Relaxed structures from a DFT study of the etch step (*N)2Si(OH)2 + H2O(g) + NH3(g) → (*N)Si(OH)3 + *NH + NH3(g) (H2O breaking the Si-N back bond, with NH3 as the proton's relay; once the site has reacted with 1 H2O; the site also has a dative bond to *NH2) on β-Si3N4(0001) with 6.0 NH2 and 6.0 NH per nm²

They can include metastable forms and reference structures, such as a clean host or a free molecule. Learned potentials proposed many of the starting structures, and made any amorphous part.

A slab (H51N69O3Si45), relaxed in r2SCAN+rVV10 with the first 60 atoms held:
168
Lattice="13.1581 0 0 -6.5791 11.3953 0 0 0 25" pbc="T T F"
H 10.907 0.976 6
H 6.859 1.361 6
H 1.971 1.461 6
H 4.328 4.775 6
H 0.28 5.159 6
H 8.55 5.26 6
H -2.251 8.573 6
H 6.859 8.958 6
H 1.971 9.058 6
H 4.546 1.866 6.36
H -0.657 2.727 6.36
H 9.269 3.005 6.359
H -2.033 5.664 6.36
H 5.922 6.525 6.36
H 2.689 6.803 6.359
H 4.546 9.463 6.36
H -0.657 10.323 6.36
H -3.89 10.602 6.359
N 8.772 0 7.197
Si 10.487 0.212 7.197
Si 7.731 1.379 7.197
Si 1.52 2.207 7.197
N -0.203 2.392 7.197
N 4.609 2.426 7.197
N 8.752 2.779 7.197
N 2.193 3.798 7.197
Si 3.908 4.011 7.197
Si 1.152 5.177 7.197
Si 8.099 6.006 7.197
N -1.97 6.225 7.197
N 6.376 6.191 7.197
N 2.173 6.577 7.197
N -4.386 7.597 7.197
Si -2.672 7.809 7.197
Si 7.731 8.975 7.197
Si 1.52 9.804 7.197
N -0.203 9.989 7.197
N 4.609 10.023 7.197
N -4.406 10.375 7.197
N 4.386 0 8.649
N 10.985 1.02 8.649
N 1.97 1.372 8.649
N 6.783 1.406 8.649
Si 5.059 1.591 8.649
Si -1.152 2.42 8.649
Si 9.251 3.586 8.649
N -2.193 3.799 8.649
N 4.406 4.818 8.649
N 0.203 5.205 8.649
N 8.549 5.171 8.649
Si -1.52 5.389 8.649
Si 5.427 6.218 8.649
Si 2.672 7.384 8.649
N 4.386 7.597 8.649
N -2.173 8.617 8.649
N 1.97 8.969 8.649
N 6.782 9.003 8.649
Si 5.059 9.188 8.649
Si -1.152 10.017 8.649
Si -3.908 11.183 8.649
Si 10.504 0.197 10.111
Si 7.742 1.377 10.096
Si 1.518 2.189 10.147
N -0.217 2.401 10.104
N 4.62 2.415 10.09
N 8.756 2.786 10.09
N 2.19 3.784 10.12
Si 3.906 3.997 10.098
Si 1.162 5.173 10.096
Si 8.074 6.009 10.099
N -1.966 6.223 10.083
N 6.351 6.183 10.1
N 2.172 6.585 10.089
N 8.768 7.596 10.132
Si -2.671 7.806 10.098
Si 7.739 8.99 10.1
Si 1.509 9.801 10.103
N -0.216 9.99 10.093
N 4.629 10.011 10.098
N -4.388 10.383 10.093
N 2.206 11.391 10.126
N 6.81 1.408 11.548
Si -1.217 2.44 11.504
Si 9.22 3.606 11.542
N 0.203 5.191 11.544
Si -1.507 5.4 11.528
N 4.397 0.01 11.647
N 11.01 1.001 11.582
N 1.916 1.346 11.618
Si 5.091 1.602 11.552
N 10.932 3.825 11.6
N 4.361 4.808 11.551
N 8.51 5.174 11.557
Si 5.388 6.188 11.557
Si 2.662 7.392 11.551
N 4.381 7.593 11.641
N -2.166 8.598 11.556
N 1.947 8.965 11.553
N 6.802 9.011 11.559
Si 5.078 9.174 11.558
Si -1.158 10.009 11.556
Si -3.9 11.195 11.556
N 4.644 2.501 12.918
N 8.755 2.729 12.932
N -2.012 6.247 12.919
N 6.394 6.204 12.94
N 2.171 6.503 12.924
N -0.157 10.007 12.942
N 4.561 10.026 12.939
N -4.331 10.248 12.928
Si 7.729 1.358 13.016
N -0.29 2.618 13.018
Si 3.821 3.993 13.005
Si 1.162 5.131 12.998
Si 8.083 5.994 13.014
Si -2.679 7.812 13.013
Si 7.735 8.917 13.011
Si 1.541 9.802 13.017
N 8.771 0 13.145
Si 10.48 0.196 13.058
N 2.111 3.711 13.129
Si 1.495 2.002 13.237
N 8.778 7.559 13.188
H -0.451 3.558 13.389
H 4.263 1.885 13.635
H -2.34 5.614 13.638
H 2.922 6.457 13.613
H 6.04 6.855 13.639
H 4.135 9.391 13.613
H -3.554 10.16 13.584
H -0.489 10.691 13.622
H -0.84 2.024 13.659
H 9.415 2.859 13.692
H -5.447 11.261 13.788
O 0.6 0.672 13.926
N 6.754 1.292 14.437
N 4.21 4.919 14.416
N 0.153 5.144 14.426
N -2.234 8.697 14.429
N 6.739 8.885 14.418
N 2.117 8.985 14.419
N 11.022 0.868 14.53
O 2.67 1.714 14.497
N 8.546 5.145 14.477
H -1.256 8.924 14.546
H 6.06 9.626 14.522
H 6.083 2.027 14.603
H 8.032 4.277 14.596
H 5.183 5.085 14.625
H -0.329 6.022 14.576
H 1.823 8.04 14.609
H 11.984 0.667 14.788
H 2.427 0.906 14.955
H 10.657 1.677 15.012
H -1.48 4.191 15.117
H 10.128 4.354 15.12
H 3.686 4.657 15.24
H 7.246 1.027 15.278
H 0.698 4.88 15.254
H 8.36 5.74 15.278
H -2.646 8.364 15.289
H 7.241 8.73 15.282
H 2.202 9.543 15.256
O 10.853 3.765 15.418
H 2.089 2.995 16.024
N 1.629 3.637 16.671
H 0.773 3.18 16.967
H 2.212 3.708 17.498

A slab (H51N69O3Si45), relaxed in r2SCAN+rVV10 with the first 60 atoms held:
168
Lattice="13.1581 0 0 -6.5791 11.3953 0 0 0 25" pbc="T T F"
H 10.907 0.976 6
H 6.859 1.361 6
H 1.971 1.461 6
H 4.328 4.775 6
H 0.28 5.159 6
H 8.55 5.26 6
H -2.251 8.573 6
H 6.859 8.958 6
H 1.971 9.058 6
H 4.546 1.866 6.36
H -0.657 2.727 6.36
H 9.269 3.005 6.359
H -2.033 5.664 6.36
H 5.922 6.525 6.36
H 2.689 6.803 6.359
H 4.546 9.463 6.36
H -0.657 10.323 6.36
H -3.89 10.602 6.359
N 8.772 0 7.197
Si 10.487 0.212 7.197
Si 7.731 1.379 7.197
Si 1.52 2.207 7.197
N -0.203 2.392 7.197
N 4.609 2.426 7.197
N 8.752 2.779 7.197
N 2.193 3.798 7.197
Si 3.908 4.011 7.197
Si 1.152 5.177 7.197
Si 8.099 6.006 7.197
N -1.97 6.225 7.197
N 6.376 6.191 7.197
N 2.173 6.577 7.197
N -4.386 7.597 7.197
Si -2.672 7.809 7.197
Si 7.731 8.975 7.197
Si 1.52 9.804 7.197
N -0.203 9.989 7.197
N 4.609 10.023 7.197
N -4.406 10.375 7.197
N 4.386 0 8.649
N 10.985 1.02 8.649
N 1.97 1.372 8.649
N 6.783 1.406 8.649
Si 5.059 1.591 8.649
Si -1.152 2.42 8.649
Si 9.251 3.586 8.649
N -2.193 3.799 8.649
N 4.406 4.818 8.649
N 0.203 5.205 8.649
N 8.549 5.171 8.649
Si -1.52 5.389 8.649
Si 5.427 6.218 8.649
Si 2.672 7.384 8.649
N 4.386 7.597 8.649
N -2.173 8.617 8.649
N 1.97 8.969 8.649
N 6.782 9.003 8.649
Si 5.059 9.188 8.649
Si -1.152 10.017 8.649
Si -3.908 11.183 8.649
Si 10.504 0.197 10.112
Si 7.742 1.377 10.096
Si 1.518 2.189 10.147
N -0.217 2.401 10.104
N 4.62 2.415 10.089
N 8.756 2.786 10.09
N 2.19 3.784 10.12
Si 3.906 3.997 10.098
Si 1.161 5.173 10.096
Si 8.074 6.009 10.099
N -1.966 6.223 10.083
N 6.352 6.183 10.1
N 2.172 6.585 10.089
N 8.768 7.596 10.132
Si -2.671 7.806 10.098
Si 7.739 8.991 10.1
Si 1.509 9.801 10.103
N -0.216 9.989 10.093
N 4.63 10.011 10.098
N -4.388 10.383 10.094
N 2.206 11.391 10.126
N 6.81 1.408 11.548
Si -1.217 2.44 11.503
Si 9.22 3.606 11.543
N 0.203 5.19 11.544
Si -1.507 5.399 11.529
N 4.397 0.01 11.647
N 11.01 1.001 11.582
N 1.917 1.346 11.619
Si 5.092 1.602 11.551
N 10.931 3.824 11.6
N 4.361 4.809 11.551
N 8.51 5.174 11.557
Si 5.388 6.189 11.556
Si 2.662 7.392 11.551
N 4.38 7.593 11.64
N -2.166 8.598 11.556
N 1.947 8.965 11.553
N 6.802 9.012 11.559
Si 5.077 9.174 11.558
Si -1.158 10.009 11.556
Si -3.899 11.196 11.556
N 4.647 2.503 12.916
N 8.754 2.729 12.933
N -2.011 6.247 12.919
N 6.394 6.206 12.939
N 2.17 6.503 12.924
N -0.157 10.007 12.942
N 4.561 10.026 12.939
N -4.331 10.249 12.929
Si 7.728 1.357 13.016
N -0.289 2.617 13.017
Si 3.822 3.994 13.004
Si 1.162 5.131 12.999
Si 8.082 5.994 13.014
Si -2.679 7.812 13.014
Si 7.735 8.918 13.012
Si 1.541 9.802 13.017
N 8.771 0 13.145
Si 10.48 0.196 13.059
N 2.112 3.712 13.131
Si 1.498 2.003 13.239
N 8.778 7.559 13.188
H -0.452 3.556 13.39
H 4.264 1.888 13.634
H -2.338 5.615 13.64
H 2.922 6.459 13.613
H 6.039 6.856 13.638
H 4.135 9.39 13.613
H -3.552 10.158 13.584
H -0.489 10.691 13.622
H -0.837 2.021 13.657
H 9.417 2.857 13.691
H -5.444 11.264 13.796
O 0.604 0.676 13.933
N 6.75 1.288 14.435
N 4.213 4.918 14.417
N 0.153 5.14 14.427
N -2.234 8.698 14.429
N 6.739 8.885 14.419
N 2.117 8.985 14.419
N 11.023 0.868 14.531
O 2.679 1.715 14.494
N 8.541 5.144 14.477
H -1.257 8.925 14.546
H 6.06 9.627 14.522
H 6.08 2.024 14.601
H 8.036 4.27 14.586
H 5.185 5.085 14.625
H -0.325 6.019 14.582
H 1.822 8.04 14.609
H 11.984 0.668 14.789
H 2.448 0.901 14.95
H 10.66 1.682 15.008
H -1.484 4.191 15.118
H 10.124 4.357 15.12
H 3.69 4.653 15.241
H 7.239 1.018 15.277
H 0.697 4.869 15.254
H 8.339 5.734 15.28
H -2.647 8.365 15.289
H 7.241 8.732 15.282
H 2.202 9.541 15.257
O 10.848 3.764 15.414
H 2.08 2.985 16.023
N 1.628 3.631 16.672
H 0.787 3.169 17
H 2.233 3.727 17.479

A slab (H51N69O3Si45), relaxed in r2SCAN+rVV10 with the first 60 atoms held:
168
Lattice="13.1581 0 0 -6.5791 11.3953 0 0 0 25" pbc="T T F"
H 10.907 0.976 6
H 6.859 1.361 6
H 1.971 1.461 6
H 4.328 4.775 6
H 0.28 5.159 6
H 8.55 5.26 6
H -2.251 8.573 6
H 6.859 8.958 6
H 1.971 9.058 6
H 4.546 1.866 6.36
H -0.657 2.727 6.36
H 9.269 3.005 6.359
H -2.033 5.664 6.36
H 5.922 6.525 6.36
H 2.689 6.803 6.359
H 4.546 9.463 6.36
H -0.657 10.323 6.36
H -3.89 10.602 6.359
N 8.772 0 7.197
Si 10.487 0.212 7.197
Si 7.731 1.379 7.197
Si 1.52 2.207 7.197
N -0.203 2.392 7.197
N 4.609 2.426 7.197
N 8.752 2.779 7.197
N 2.193 3.798 7.197
Si 3.908 4.011 7.197
Si 1.152 5.177 7.197
Si 8.099 6.006 7.197
N -1.97 6.225 7.197
N 6.376 6.191 7.197
N 2.173 6.577 7.197
N -4.386 7.597 7.197
Si -2.672 7.809 7.197
Si 7.731 8.975 7.197
Si 1.52 9.804 7.197
N -0.203 9.989 7.197
N 4.609 10.023 7.197
N -4.406 10.375 7.197
N 4.386 0 8.649
N 10.985 1.02 8.649
N 1.97 1.372 8.649
N 6.783 1.406 8.649
Si 5.059 1.591 8.649
Si -1.152 2.42 8.649
Si 9.251 3.586 8.649
N -2.193 3.799 8.649
N 4.406 4.818 8.649
N 0.203 5.205 8.649
N 8.549 5.171 8.649
Si -1.52 5.389 8.649
Si 5.427 6.218 8.649
Si 2.672 7.384 8.649
N 4.386 7.597 8.649
N -2.173 8.617 8.649
N 1.97 8.969 8.649
N 6.782 9.003 8.649
Si 5.059 9.188 8.649
Si -1.152 10.017 8.649
Si -3.908 11.183 8.649
Si 10.507 0.196 10.11
Si 7.741 1.378 10.095
Si 1.517 2.19 10.147
N -0.219 2.405 10.105
N 4.619 2.414 10.09
N 8.755 2.785 10.088
N 2.191 3.785 10.123
Si 3.908 3.997 10.1
Si 1.161 5.175 10.097
Si 8.074 6.009 10.1
N -1.963 6.223 10.083
N 6.351 6.18 10.1
N 2.176 6.584 10.089
N 8.769 7.595 10.127
Si -2.67 7.804 10.1
Si 7.741 8.988 10.099
Si 1.508 9.8 10.104
N -0.216 9.991 10.094
N 4.627 10.009 10.098
N -4.392 10.384 10.092
N 2.207 11.391 10.137
N 6.804 1.403 11.548
Si 5.082 1.592 11.549
Si -1.215 2.452 11.506
Si 9.219 3.613 11.538
N 0.208 5.198 11.547
Si -1.506 5.408 11.536
Si 2.672 7.387 11.549
N 4.389 0.004 11.644
N 11.019 1.001 11.583
N 1.905 1.348 11.617
N 10.928 3.83 11.595
N 4.37 4.798 11.559
N 8.506 5.174 11.553
Si 5.401 6.181 11.565
N 4.388 7.586 11.641
N -2.163 8.592 11.556
N 1.951 8.961 11.555
N 6.801 9.009 11.554
Si 5.082 9.166 11.553
Si -1.167 10.003 11.555
Si -3.911 11.196 11.558
N 4.625 2.475 12.923
N 8.762 2.715 12.92
N -2.006 6.25 12.928
N 2.192 6.494 12.922
N -0.152 10.015 12.932
N 4.55 10.016 12.932
N -4.35 10.256 12.925
Si 10.483 0.19 13.034
Si 7.732 1.352 13.002
N -0.298 2.654 13.02
Si 3.821 3.979 13.006
Si 1.173 5.13 12.999
Si 8.102 5.99 13.026
N 6.407 6.195 12.95
Si -2.676 7.816 13.028
Si 7.734 8.916 13.009
Si 1.538 9.795 13.017
Si 1.464 1.99 13.24
N 2.113 3.703 13.151
N 8.78 7.566 13.176
N 2.197 11.388 13.178
H -0.428 3.609 13.378
H 4.192 1.853 13.607
H 9.469 2.786 13.644
H -2.394 5.617 13.624
H 2.946 6.443 13.608
H 6.066 6.861 13.644
H 4.119 9.381 13.603
H -3.603 10.213 13.616
H -0.512 10.653 13.637
H -0.873 2.122 13.689
H -5.539 11.254 13.807
O 0.509 0.671 13.887
N 6.751 1.337 14.441
N 4.241 4.896 14.42
N 0.147 5.125 14.398
N 8.669 5.153 14.432
N -2.231 8.678 14.439
N 6.729 8.872 14.413
N 2.098 8.958 14.419
N 10.987 1.007 14.479
O 2.626 1.639 14.474
H 6.116 2.126 14.499
H 6.049 9.616 14.485
H 8.261 4.251 14.625
H 5.222 5.09 14.568
H -0.465 5.912 14.555
H 1.801 8.002 14.551
H -1.272 8.898 14.646
H 11.91 0.729 14.806
H 2.402 0.799 14.895
H 10.313 1.028 15.228
H 0.589 4.803 15.247
H -2.848 8.726 15.234
H 7.321 1.277 15.277
H 3.801 4.554 15.263
H 8.672 5.733 15.261
H 7.281 8.815 15.26
H 2.072 9.485 15.28
H 5.166 0.605 15.946
O -4.179 10.424 16.211
H 3.969 1.631 16.297
H -3.42 10.987 16.517
N 4.456 0.81 16.647
H -4.952 10.774 16.663
H 4.933 1.06 17.504

A slab (H51N69O3Si45), relaxed in r2SCAN+rVV10 with the first 60 atoms held:
168
Lattice="13.1581 0 0 -6.5791 11.3953 0 0 0 25" pbc="T T F"
H 10.907 0.976 6
H 6.859 1.361 6
H 1.971 1.461 6
H 4.328 4.775 6
H 0.28 5.159 6
H 8.55 5.26 6
H -2.251 8.573 6
H 6.859 8.958 6
H 1.971 9.058 6
H 4.546 1.866 6.36
H -0.657 2.727 6.36
H 9.269 3.005 6.359
H -2.033 5.664 6.36
H 5.922 6.525 6.36
H 2.689 6.803 6.359
H 4.546 9.463 6.36
H -0.657 10.323 6.36
H -3.89 10.602 6.359
N 8.772 0 7.197
Si 10.487 0.212 7.197
Si 7.731 1.379 7.197
Si 1.52 2.207 7.197
N -0.203 2.392 7.197
N 4.609 2.426 7.197
N 8.752 2.779 7.197
N 2.193 3.798 7.197
Si 3.908 4.011 7.197
Si 1.152 5.177 7.197
Si 8.099 6.006 7.197
N -1.97 6.225 7.197
N 6.376 6.191 7.197
N 2.173 6.577 7.197
N -4.386 7.597 7.197
Si -2.672 7.809 7.197
Si 7.731 8.975 7.197
Si 1.52 9.804 7.197
N -0.203 9.989 7.197
N 4.609 10.023 7.197
N -4.406 10.375 7.197
N 4.386 0 8.649
N 10.985 1.02 8.649
N 1.97 1.372 8.649
N 6.783 1.406 8.649
Si 5.059 1.591 8.649
Si -1.152 2.42 8.649
Si 9.251 3.586 8.649
N -2.193 3.799 8.649
N 4.406 4.818 8.649
N 0.203 5.205 8.649
N 8.549 5.171 8.649
Si -1.52 5.389 8.649
Si 5.427 6.218 8.649
Si 2.672 7.384 8.649
N 4.386 7.597 8.649
N -2.173 8.617 8.649
N 1.97 8.969 8.649
N 6.782 9.003 8.649
Si 5.059 9.188 8.649
Si -1.152 10.017 8.649
Si -3.908 11.183 8.649
Si 10.504 0.198 10.111
Si 7.743 1.377 10.095
Si 1.516 2.188 10.149
N -0.219 2.401 10.105
N 4.619 2.416 10.088
N 8.757 2.786 10.091
N 2.19 3.783 10.12
Si 3.906 3.998 10.097
Si 1.162 5.174 10.096
Si 8.075 6.009 10.098
N -1.966 6.223 10.084
N 6.352 6.184 10.1
N 2.174 6.584 10.089
N 8.768 7.597 10.132
Si -2.671 7.805 10.098
Si 7.739 8.991 10.1
Si 1.509 9.801 10.103
N -0.216 9.99 10.093
N 4.629 10.011 10.098
N -4.39 10.385 10.095
N 2.206 11.39 10.126
N 6.808 1.404 11.544
Si 5.09 1.602 11.548
Si -1.214 2.44 11.507
Si 9.221 3.606 11.544
N 4.361 4.811 11.549
N 0.206 5.193 11.542
Si -1.504 5.4 11.532
N 4.393 0.01 11.646
N 11.009 1.001 11.582
N 1.908 1.345 11.625
N 10.933 3.824 11.606
N 8.512 5.174 11.555
Si 5.391 6.189 11.556
Si 2.662 7.389 11.553
N 4.381 7.592 11.643
N -2.17 8.601 11.554
N 1.946 8.963 11.553
N 6.8 9.013 11.558
Si 5.076 9.173 11.556
Si -1.161 10.011 11.555
Si -3.904 11.197 11.559
N 4.65 2.505 12.909
N 8.748 2.727 12.932
N 6.399 6.203 12.941
N -2.015 6.252 12.917
N 2.167 6.503 12.927
N -0.162 10.005 12.942
N 4.558 10.025 12.936
N -4.339 10.257 12.936
Si 7.722 1.356 13.013
N -0.286 2.611 13.02
Si 3.825 3.994 13.001
Si 1.161 5.13 13.002
Si 8.089 5.996 13.011
Si -2.681 7.815 13.012
Si 7.732 8.921 13.012
Si 1.536 9.799 13.016
Si 10.472 0.192 13.051
N 2.115 3.714 13.132
N 2.186 11.393 13.143
Si 1.508 2.009 13.249
N 8.776 7.565 13.186
H -0.45 3.552 13.405
H 4.261 1.892 13.627
H -2.336 5.618 13.64
H 2.912 6.461 13.623
H 6.048 6.862 13.635
H 4.132 9.389 13.61
H -3.557 10.159 13.585
H -0.492 10.69 13.621
H -0.836 2.011 13.654
H 9.396 2.853 13.703
H -5.439 11.27 13.832
O 0.613 0.684 13.982
N 6.746 1.287 14.433
N 4.228 4.911 14.419
N 0.129 5.109 14.391
N -2.239 8.702 14.428
N 6.733 8.883 14.417
N 2.111 8.983 14.419
N 11.012 0.866 14.522
O 2.702 1.72 14.481
N 8.577 5.153 14.469
H 6.047 9.618 14.52
H 6.077 2.026 14.595
H 8.075 4.281 14.601
H 5.211 5.082 14.58
H -0.411 5.931 14.614
H 1.81 8.039 14.607
H -1.261 8.925 14.55
H 11.964 0.65 14.793
H 2.509 0.897 14.934
H 10.598 1.623 15.049
H 3.787 4.538 15.249
H 0.464 4.618 15.211
H 7.242 1.032 15.276
H 10.102 4.268 15.259
H 8.4 5.748 15.272
H -2.658 8.372 15.286
H 7.231 8.724 15.282
H 2.184 9.541 15.257
H -1.635 3.726 15.647
O 10.574 3.561 15.741
H 0.407 1.816 15.845
N 0.207 2.61 16.453
H 1.059 2.781 16.975
H -0.495 2.309 17.121

A slab (H48N68O3Si45), relaxed in r2SCAN+rVV10 with the first 60 atoms held:
164
Lattice="13.1581 0 0 -6.5791 11.3953 0 0 0 25" pbc="T T F"
H 10.907 0.976 6
H 6.859 1.361 6
H 1.971 1.461 6
H 4.328 4.775 6
H 0.28 5.159 6
H 8.55 5.26 6
H -2.251 8.573 6
H 6.859 8.958 6
H 1.971 9.058 6
H 4.546 1.866 6.36
H -0.657 2.727 6.36
H 9.269 3.005 6.359
H -2.033 5.664 6.36
H 5.922 6.525 6.36
H 2.689 6.803 6.359
H 4.546 9.463 6.36
H -0.657 10.323 6.36
H -3.89 10.602 6.359
N 8.772 0 7.197
Si 10.487 0.212 7.197
Si 7.731 1.379 7.197
Si 1.52 2.207 7.197
N -0.203 2.392 7.197
N 4.609 2.426 7.197
N 8.752 2.779 7.197
N 2.193 3.798 7.197
Si 3.908 4.011 7.197
Si 1.152 5.177 7.197
Si 8.099 6.006 7.197
N -1.97 6.225 7.197
N 6.376 6.191 7.197
N 2.173 6.577 7.197
N -4.386 7.597 7.197
Si -2.672 7.809 7.197
Si 7.731 8.975 7.197
Si 1.52 9.804 7.197
N -0.203 9.989 7.197
N 4.609 10.023 7.197
N -4.406 10.375 7.197
N 4.386 0 8.649
N 10.985 1.02 8.649
N 1.97 1.372 8.649
N 6.783 1.406 8.649
Si 5.059 1.591 8.649
Si -1.152 2.42 8.649
Si 9.251 3.586 8.649
N -2.193 3.799 8.649
N 4.406 4.818 8.649
N 0.203 5.205 8.649
N 8.549 5.171 8.649
Si -1.52 5.389 8.649
Si 5.427 6.218 8.649
Si 2.672 7.384 8.649
N 4.386 7.597 8.649
N -2.173 8.617 8.649
N 1.97 8.969 8.649
N 6.782 9.003 8.649
Si 5.059 9.188 8.649
Si -1.152 10.017 8.649
Si -3.908 11.183 8.649
N 8.766 0.002 10.127
Si 10.485 0.2 10.098
Si 7.737 1.396 10.102
Si 1.5 2.214 10.091
N -0.225 2.4 10.093
N 4.632 2.422 10.092
N 8.761 2.798 10.1
Si 3.917 4 10.115
Si 1.159 5.187 10.123
Si 8.083 6.003 10.101
N -1.937 6.215 10.103
N 6.357 6.181 10.093
N 2.179 6.591 10.093
N 8.773 7.59 10.131
Si -2.661 7.794 10.102
Si 7.742 8.982 10.1
Si 1.508 9.805 10.1
N -0.215 9.986 10.092
N 4.617 10.015 10.091
N -4.38 10.368 10.09
N 2.196 3.798 10.168
N 1.991 1.329 11.454
Si -1.178 2.409 11.542
Si 2.678 7.403 11.546
Si -3.881 11.182 11.538
N 10.97 1.003 11.552
N 6.794 1.43 11.558
Si 5.073 1.594 11.553
Si 9.249 3.611 11.561
N 4.395 4.804 11.583
N 0.247 5.194 11.605
N 8.539 5.185 11.557
Si -1.477 5.386 11.569
Si 5.412 6.213 11.555
N 4.395 7.61 11.633
N -2.174 8.615 11.551
N 1.959 8.975 11.554
N 6.806 9.052 11.56
Si 5.082 9.195 11.552
Si -1.147 10.003 11.556
N -2.187 3.806 11.659
N -2.17 11.39 11.659
H 2.18 1.965 12.223
N -0.205 2.382 12.947
N 4.513 2.455 12.919
N 8.752 2.731 12.942
N -2.049 6.264 12.918
N 6.451 6.276 12.901
N 2.222 6.508 12.916
N -0.148 10.002 12.94
N 4.573 10.061 12.936
Si 10.466 0.227 13.021
Si 7.719 1.367 13.019
Si 8.133 6.05 13.004
Si -2.679 7.844 13.015
Si 7.719 9.004 13.033
Si 1.545 9.797 13.022
N -4.411 10.4 12.988
H 0.243 1.488 13.104
Si 3.938 4.063 13.093
Si 1.158 5.19 13.12
N 8.762 0.001 13.18
N -4.381 7.647 13.18
H 4.148 1.801 13.606
H 9.495 2.708 13.637
N 2.236 3.872 13.56
H -2.435 5.641 13.626
H 2.954 6.525 13.624
H 6.088 6.919 13.603
H 4.177 9.425 13.628
H -3.616 10.252 13.617
H -0.494 10.678 13.62
H -0.732 2.656 13.763
H 1.994 0.557 14.028
N 6.708 1.307 14.42
N 4.554 4.959 14.421
N 8.672 5.213 14.42
H -0.468 6.238 14.354
N -2.232 8.742 14.42
N 6.723 8.919 14.439
N 2.111 8.966 14.425
N 10.859 1.079 14.483
H 8.341 4.266 14.543
H 5.545 5.142 14.458
N 0.217 5.511 14.519
O 2.343 1.246 14.633
H 6.06 2.07 14.563
H 1.79 8.022 14.593
H -1.254 8.942 14.568
H 6.059 9.664 14.59
H 11.804 1.157 14.83
Si 1.946 2.804 14.874
H -0.245 4.725 14.955
H 10.246 0.82 15.244
H 7.185 1.066 15.277
H 4.178 4.671 15.315
H 8.586 5.744 15.276
H -2.683 8.442 15.273
H 7.23 8.709 15.288
H 2.094 9.511 15.275
O 0.437 2.87 15.562
O 2.969 3.205 16.119
H 0.494 3.21 16.458
H 3.315 2.436 16.577

A slab (H48N68O3Si45), relaxed in r2SCAN+rVV10 with the first 60 atoms held:
164
Lattice="13.1581 0 0 -6.5791 11.3953 0 0 0 25" pbc="T T F"
H 10.907 0.976 6
H 6.859 1.361 6
H 1.971 1.461 6
H 4.328 4.775 6
H 0.28 5.159 6
H 8.55 5.26 6
H -2.251 8.573 6
H 6.859 8.958 6
H 1.971 9.058 6
H 4.546 1.866 6.36
H -0.657 2.727 6.36
H 9.269 3.005 6.359
H -2.033 5.664 6.36
H 5.922 6.525 6.36
H 2.689 6.803 6.359
H 4.546 9.463 6.36
H -0.657 10.323 6.36
H -3.89 10.602 6.359
N 8.772 0 7.197
Si 10.487 0.212 7.197
Si 7.731 1.379 7.197
Si 1.52 2.207 7.197
N -0.203 2.392 7.197
N 4.609 2.426 7.197
N 8.752 2.779 7.197
N 2.193 3.798 7.197
Si 3.908 4.011 7.197
Si 1.152 5.177 7.197
Si 8.099 6.006 7.197
N -1.97 6.225 7.197
N 6.376 6.191 7.197
N 2.173 6.577 7.197
N -4.386 7.597 7.197
Si -2.672 7.809 7.197
Si 7.731 8.975 7.197
Si 1.52 9.804 7.197
N -0.203 9.989 7.197
N 4.609 10.023 7.197
N -4.406 10.375 7.197
N 4.386 0 8.649
N 10.985 1.02 8.649
N 1.97 1.372 8.649
N 6.783 1.406 8.649
Si 5.059 1.591 8.649
Si -1.152 2.42 8.649
Si 9.251 3.586 8.649
N -2.193 3.799 8.649
N 4.406 4.818 8.649
N 0.203 5.205 8.649
N 8.549 5.171 8.649
Si -1.52 5.389 8.649
Si 5.427 6.218 8.649
Si 2.672 7.384 8.649
N 4.386 7.597 8.649
N -2.173 8.617 8.649
N 1.97 8.969 8.649
N 6.782 9.003 8.649
Si 5.059 9.188 8.649
Si -1.152 10.017 8.649
Si -3.908 11.183 8.649
N 8.766 0.002 10.127
Si 10.485 0.2 10.098
Si 7.737 1.396 10.102
Si 1.5 2.214 10.091
N -0.225 2.4 10.093
N 4.632 2.422 10.092
N 8.761 2.798 10.099
Si 3.917 4 10.115
Si 1.158 5.187 10.124
Si 8.082 6.003 10.101
N -1.937 6.215 10.103
N 6.357 6.181 10.094
N 2.179 6.591 10.092
N 8.773 7.59 10.132
Si -2.661 7.794 10.102
Si 7.742 8.983 10.101
Si 1.508 9.805 10.1
N -0.215 9.986 10.092
N 4.617 10.015 10.091
N -4.379 10.368 10.091
N 2.196 3.798 10.169
N 1.99 1.329 11.454
Si -1.178 2.409 11.542
Si 2.679 7.402 11.545
Si -3.881 11.182 11.538
N 10.971 1.003 11.553
N 6.794 1.431 11.558
Si 5.073 1.594 11.553
Si 9.25 3.612 11.561
N 4.395 4.804 11.583
N 0.247 5.194 11.606
N 8.538 5.185 11.557
Si -1.477 5.386 11.569
Si 5.412 6.213 11.555
N 4.395 7.61 11.633
N -2.174 8.614 11.551
N 1.959 8.975 11.553
N 6.806 9.053 11.561
Si 5.082 9.195 11.552
Si -1.147 10.003 11.555
N -2.187 3.806 11.658
N -2.169 11.391 11.658
H 2.174 1.964 12.224
N -0.207 2.384 12.947
N 4.512 2.455 12.919
N 8.754 2.73 12.942
N -2.05 6.263 12.918
N 6.45 6.277 12.902
N 2.224 6.506 12.914
N -0.149 10.003 12.94
N 4.572 10.06 12.936
Si 10.466 0.227 13.021
Si 7.72 1.367 13.019
Si 8.133 6.05 13.004
Si -2.679 7.843 13.014
Si 7.72 9.005 13.033
Si 1.545 9.797 13.022
N -4.409 10.4 12.989
H 0.233 1.488 13.115
Si 3.937 4.063 13.094
Si 1.158 5.19 13.121
N 8.763 0 13.181
N -4.381 7.647 13.181
H 4.145 1.8 13.604
H 9.498 2.705 13.635
N 2.234 3.872 13.562
H -2.438 5.64 13.625
H 2.954 6.526 13.624
H 6.088 6.921 13.603
H 4.172 9.424 13.626
H -3.613 10.249 13.616
H -0.493 10.68 13.619
H -0.732 2.672 13.76
H 2.002 0.555 14.031
N 6.708 1.308 14.419
N 4.553 4.956 14.422
N 8.672 5.212 14.42
H -0.48 6.228 14.355
N -2.231 8.742 14.419
N 6.723 8.921 14.439
N 2.11 8.964 14.424
N 10.861 1.078 14.484
H 8.344 4.264 14.539
H 5.543 5.142 14.459
N 0.218 5.514 14.519
O 2.351 1.246 14.634
H 6.058 2.07 14.556
H 1.786 8.02 14.59
H -1.253 8.943 14.565
H 6.054 9.663 14.585
H 11.807 1.163 14.825
Si 1.947 2.802 14.875
H -0.216 4.728 14.982
H 10.253 0.814 15.248
H 7.186 1.075 15.278
H 4.174 4.674 15.316
H 8.584 5.74 15.277
H -2.679 8.44 15.273
H 7.232 8.719 15.289
H 2.087 9.508 15.275
O 0.434 2.867 15.557
O 2.96 3.203 16.129
H 0.498 3.141 16.476
H 3.339 2.434 16.56
